r2SCAN+rVV10 predicts that TaTiMoPd (P4mm) has a formation enthalpy of -0.33 eV per atom.